Computed values

| formula | case | method | remark | result |
|---|---|---|---|---|
| Mo in place of one Si atom in the top plane of the Si-terminated hexagonal MoSi2(10-11) surface | - | BEEF-vdW on rescaled rev-vdW-DF2 geometries | the same calculation in rev-vdW-DF2 missed its lab check on pure metals | E_sub (Mo replacing Si, solid Mo and Si as references) 1.69 eV; impurity segregation energy, E(this site) − E(same site type 4.5 Å deep) -0.61 eV |
| substitutional Sb at a lattice site 0.7 Å below the stepped Rh(211) surface | - | rev-vdW-DF2 | this method missed its lab check on pure metals | ΔE_sub (Sb from SbH₃(g) − 3/2 H₂(g), Rh to Rh(s)) -3.44 eV; impurity segregation energy, E(this site) − E(same site type 4.5 Å deep) -1.85 eV |
| As in place of one Mo atom in the top plane of the Mo(110) surface | - | r2SCAN+rVV10 on rescaled rev-vdW-DF2 geometries | the same calculation in rev-vdW-DF2 missed its lab check on pure metals | ΔE_sub (As from AsH₃(g) − 3/2 H₂(g), Mo to Mo(s)) -2.58 eV; impurity segregation energy, E(this site) − E(same site type 4.4 Å deep) -2.33 eV |
| chlorine incorporated at one Al lattice site 2.8 Å beneath the RuAl(100) surface (Al-terminated) | - | r2SCAN+rVV10 on rescaled rev-vdW-DF2 geometries | the same calculation in rev-vdW-DF2 missed its lab check on pure metals | E_f(Cl_Al) vs. HCl(g) − 0.5 H₂(g) and solid Al 4.99 eV; impurity segregation energy, E(this site) − E(same site type 5.8 Å deep) -0.27 eV |
| single N_Si defect 4.4 Å beneath the Si-terminated (111) surface of C54-TiSi₂ | a < b < c setting, N relaxes off-site | r2SCAN+rVV10 on rescaled rev-vdW-DF2 geometries | the same calculation in rev-vdW-DF2 missed its lab check on pure metals; the clean surface is partly reconstructed; metastable, as a structure with a displaced host atom lies lower | ΔE_sub (N from NH₃(g) − 3/2 H₂(g), Si to Si(s)) 2.61 eV |
| single Sn impurity on a lattice site in the uppermost plane of the stepped (101̄5) surface of Ru | - | rev-vdW-DF2 | this method missed its lab check on pure metals | E_sub (Sn replacing Ru, solid α-Sn and solid Ru references) -2.34 eV; impurity segregation energy, E(this site) − E(same site type 3.9 Å deep) -3.02 eV |
| one P atom filling a single Ni vacancy 4.0 Å beneath the Ni/Si-terminated (111) facet of NiSi | shortest axis b, longest axis c | rev-vdW-DF2 | this method missed its lab check on pure metals | formation energy of substitutional P on the Ni site relative to PH₃(g) − 3/2 H₂(g) and ferromagnetic Ni(s) 2.26 eV |
| substitutional S at a lattice site 4.6 Å below the stepped Ir(211) surface | - | RPBE on rescaled rev-vdW-DF2 geometries | the same calculation in rev-vdW-DF2 missed its lab check on pure metals | E_sub (S from H₂S(g) − H₂(g), Ir to Ir(s)) 2.93 eV |
| Cu(110) with one Cu atom 1.2 Å below the surface replaced by Sb | structural relaxation displaces antimony from the site | RPBE on rescaled rev-vdW-DF2 geometries | the same calculation in rev-vdW-DF2 missed its lab check on pure metals | ΔE_sub (Sb from SbH₃(g) − 3/2 H₂(g), Cu to Cu(s)) -1.35 eV; impurity segregation energy, E(this site) − E(same site type 3.7 Å deep) -0.96 eV |